First-principles data

formula & case & functional & remark & result \\
\hline
reaction Al(EtCp)Cl* → AlCl* + (EtCp)* on Al-terminated NiAl(100) & - & optB88-vdW//rev-vdW-DF2 & the same calculation in rev-vdW-DF2 missed its lab check; an adsorbate's ring lies on the surface, and has nearly left its metal; the barrier may be far too high, as the path may not begin at the reactant's lowest pose; no saddle, as the path falls straight to the products & forward barrier on the proposed reaction coordinate, measured from the adsorbed reactant 0.58 eV \\
reaction Ru(cymene)(chd)* → Ru(chd)* + cymene* on Ru(10-15) precovered with 11.8 H per nm² & 1.69 nm² cell, chd: 1,3-cyclohexadiene, cymene: p-cymene & optB88-vdW//rev-vdW-DF2 & the same calculation in rev-vdW-DF2 missed its lab check on clean surfaces' barriers; an adsorbate's ring lies on the surface, and has nearly left its metal; an adsorbed state may be short-lived; it may split as it lands; the barrier may be far too high, as the path may not begin at the reactant's lowest pose; the barrier may be far too high, as the top wasn't joined to the reactant; no saddle, as the path falls straight to the products & forward barrier on the proposed reaction coordinate, measured from the adsorbed reactant 0.24 eV \\
iPr-amd ligand loss from adsorbed Al(iPr-amd)(C2H5)2, giving Al(C2H5)2* + iPr-amd* on Al-terminated Ni2Al3(10-11) & iPr-amd: N,N'-diisopropylacetamidinate & rev-vdW-DF2 & this method missed its lab check; no saddle was found on the path & forward barrier on the proposed reaction coordinate, measured from the adsorbed reactant 0.68 eV; apparent activation energy along the proposed path, relative to the reactant in the gas phase -1.08 eV \\